| Compound | Symmetry | System | Functional | Result |
|---|---|---|---|---|
| silver diphosphide | P2_1/c | - | DD-r2SCANH with spin-orbit coupling | DD-r²SCANH Eg(min. direct) − Eg(fundamental) 0.08 eV |
| rocksalt scandium monosulfide | Fm-3m | NM calculation | PBE | B0 100 GPa |
| Y7ScO12 | R-3 | - | r2SCAN | net magnetization 0.0 μB per atom |
| SrBiI | P4/nmm | - | r2SCAN | computed E_gap 0.0 eV |
| RbAu3Br4 | C2/m | - | r2SCAN+rVV10 | net magnetization 0.0 μB per atom |
| RbPbIO6 | P6_322 | - | r2SCAN+rVV10 | volume per atom 18 Å³ per atom |
| Fe2Be | I4/mcm | - | r2SCAN | net magnetization 1.6 μB per atom |
| U2Pt2Sn | P4_2/mnm | - | r2SCAN | volume per atom 23 Å³ per atom |
| scandium monogermanide | Pm-3m | - | PBE | volume per atom 20 Å³ per atom |
| Ta2Ir | I4/mcm | - | PBE | net magnetization 0.0 μB per atom |
| MnVSiO5 | Cc | - | r2SCAN+U | volume per atom 11 Å³ per atom |
| LiGeBO4 | I-4 | - | r2SCAN | mass per unit volume 3.67 g/cm³; energy relative to competing phases -16 meV atom⁻¹; E_coh per atom 5.55 eV/atom |
| Ba3SrPa2O9 | P-3m1 | - | r2SCAN | mass per unit volume 6.78 g/cm³; energy relative to competing phases 42 meV atom⁻¹; E_coh per atom 6.54 eV/atom |
| Sr3SnSe4 | P4/mmm | - | r2SCAN+rVV10 | volume per atom 30 Å³ per atom |
| Re2RuRh2 | R3m | - | r2SCAN | volume per atom 14 Å³ per atom |
| Li7Si2NO10 | Cm | - | r2SCAN | volume per atom 9 Å³ per atom |